Calculated properties

Task: estimate the rev-vdW-DF2 result for Ce6Ge3Br4Cl2 [C2/m, #12].
Answer: mean distance from Br to its 3 nearest neighbours 3.025 Å and mean distance from Cl to its 3 nearest neighbours 2.886 Å

Task: estimate the DFT (r2SCAN) result for NaLiMnI3Br [P1, #1].
Answer: mean distance from Br to its 3 nearest neighbours 2.630 Å